First-principles data

Calculations on a C atom (bonded to O and 2 C, and to O of the surface) of intact adsorbed hexafluoroacetylacetone (enol) on HfO2(-111) (monoclinic, clean surface) (adsorbed at a surface density of 0.76 × 10¹⁴ per cm²) with HSE06 ΔSCF on r2SCAN+rVV10 geometries (remark: its lab check passed, but had no case like this; at best metastable, as a reacted form is lower) yield a C 1s core-electron binding energy (CEBE) from the adsorbate-free substrate's vacuum level on a scale anchored to one measured line of 294.45 eV.
With rev-vdW-DF2, we obtain for Cl loss from adsorbed MoO2Cl to give MoO2* and Cl* on β-Mo2N(001) with Mo/N termination (remark: this method puts whole depositions too far uphill) a reaction energy for separately adsorbed reactants and products of -0.36 eV.
With r2SCAN, we obtain for an O atom (bonded to 2 In and 2 Zn; 3.63 Å from the defect) at an O vacancy (charge 0; the missing O was bonded to 2 In and 2 Zn; nearest metals In at 1.3 Å, In at 1.8 Å, Zn at 2.3 Å, Zn at 2.7 Å and Ga at 3.5 Å) in amorphous In-Ga-Zn oxide (In:Ga:Zn = 2:1:1) (remark: such values missed their lab check; a learned potential made the glass; includes a lasting rearrangement of the glass) a C_Q(¹⁷O) of -1.82 MHz and an EFG tensor asymmetry of 0.32.
With r2SCAN+rVV10//rev-vdW-DF2, we obtain for *Al(C2H5)3 + *RhF6 → *Al(C2H5)3F + *RhF5 on the mixed Al/Rh-terminated RhAl(110) surface (remark: the same calculation in rev-vdW-DF2 missed its lab check; a lower minimum lies just before the saddle; the saddle is mainly another motion than the bond's breaking; further bonds break past the saddle; the top lies below the separated reactants or products) an energy barrier measured from the isolated adsorbed reactants of -1.28 eV.
Calculations on the reaction Al(N(CH3)2)(Me-amd)* → Al(Me-amd)* + N(CH3)2* on Al-terminated θ-CuAl2(001) (Me-amd: N,N'-dimethylacetamidinate) with RPBE//rev-vdW-DF2 (remark: this method puts whole depositions too far uphill) yield a reaction energy for separately adsorbed reactants and products of 0.10 eV.
Calculations on the 98 O atoms in amorphous In-Ga-Zn oxide (In:Ga:Zn = 2:2:1) (defect-free, quenched sample 6) with r2SCAN (remark: such values missed their lab check; a learned potential made the glass) yield a mean absolute ¹⁷O quadrupolar coupling constant C_Q over all sites of 4.12 MHz, an average absolute nuclear quadrupole coupling constant (C_Q) of ¹⁷O for the 60 sites with 3-fold metal coordination of 4.73 MHz and an average absolute nuclear quadrupole coupling constant (C_Q) of ¹⁷O for the 38 sites with 4-fold metal coordination of 3.16 MHz.
Calculations on Cu migration by the vacancy mechanism in ZrN (space group Fm-3m) (on Zr's site, paired with a vacancy of Zr) with r2SCAN yield a Bader atomic charge of copper in the transition-state configuration of 0.51 e, a Cu magnetic moment at the saddle point of 0.0 Bohr magnetons, a relaxation volume ΔV_rel at the transition state of 1.1 Å3 and a minimum Cu-N distance at the transition state of 2.00 Å.
Calculations on the band of the C-H stretch of CH bonded to three C (5 modes per cell) at the reacting site before the step C-H* + MoO2Cl2 → C-MoO2Cl* + HCl on diamond(111) with 1 ML of H (one on each surface C atom) (simulation cell of 0.9 nm²) with rev-vdW-DF2 (remark: not checked against measurements) yield an IR intensity per cell with the field normal to the surface of 65 km/mol.
Calculations on ZrO2:Si (Pca2₁, Si on 6.25% of cation sites) (unstressed, a single quasi-random Zr30Si2O64 supercell, uniform P reversal in which polar and spacer layers trade places) with r2SCAN+rVV10 yield a volume per cation site at the transition state of 33.83 Å3 and a calculated bandgap (at the transition state) of 4.36 eV.
Calculations on the aqueous cleavage of the Si-C bond of SiF-CH2 at a corner of the cage Si4(CH2)6, whose other corners bear H (a cluster model of SiC) by HF (3 extra explicit H2O, [etchant] = 1 M, associative pathway) with B3LYP-D4/C-PCM (remark: this method missed its lab check) yield a G(top) − G(bottom) at 25 °C for the two points that set the ωB97M-V barrier of 191.8 kJ mol⁻¹.
Calculations on W(110) slab, initially bare, with H surface coverage of 14.2 atoms per square nanometre (cell area 0.85 nm²) with r2SCAN+rVV10 (remark: from a provisional projection) yield a mean ICOHP per H-W bond, added H with 3 W neighbors of -1.66 eV and a ⟨ICOBI⟩(H–W), added H, CN_W = 3 of 0.22.
With DD-RSH-CAM, we obtain for a tungsten interstitial defect in ZB InP (remark: a lower state may be missing; a further charge may be stable; this method missed its lab check) a lowest value of q among the stable charge states of 0.00 e.